Simulation summary

## O solute atom at the [001] symmetric tilt Σ5 (310) grain boundary in face-centred cubic Ir, one solute atom per 0.94 nm²
DFT-r2SCAN results
remark: this method missed its lab check
segregation energy from a substitutional site in bulk Ir (negative if bound) (most stable site): -1.35 eV

## sulfur at the coincidence-lattice interface of iridium (111) with the titanium-terminated (111) face of TiN, substituting for Ir 1.2 Å from the interface plane, one solute atom per 1.02 nm², matched at 16:13 surface cells, rotated by 13.9°, TiN strained by 0.8% and 0.8%
DFT-r2SCAN results
remark: not checked against measurements; an idealized interface, with no sites tried inside the TiN
segregation energy from a substitutional site in bulk Ir (negative if bound): -0.98 eV